## Co$_{5}$SnAs$_{2}$ in Immm, #71
DFT-PBEsol results
formation energy: -0.15 eV per atom

## Ag$_{5}$F$_{4}$I in I4/m, #87
LAK results
remark: doubtful: it includes the strain energy of another functional's geometry
formation energy: -1.23 eV per atom

## Mg$_{4}$Ta$_{2}$Pd$_{3}$Ir$_{3}$ in P4/mmm, #123
DFT (r2SCAN) results
formation energy: -0.53 eV per atom

## ScPd$_{5}$Sb in P4/mmm, #123
DFT (r2SCAN) results
formation energy: -0.72 eV per atom

## Fe$_{2}$BC$_{3}$ in Fmm2, #42
SCAN+rVV10 results
remark: doubtful: it includes the strain energy of another functional's geometry
formation energy: 0.30 eV per atom

## SrNb6O16 in Amm2
DFT (r2SCAN) results
formation energy: -2.97 eV per atom

## Pb$_{2}$FeH$_{6}$ in Fm$\bar{3}$m, #225
PET-OMat-S (machine-learned potential) results
formation energy: 0.17 eV per atom

## Ca$_{2}$ZnIn$_{2}$ in C2/m, #12
SG4 results
formation energy: -0.38 eV per atom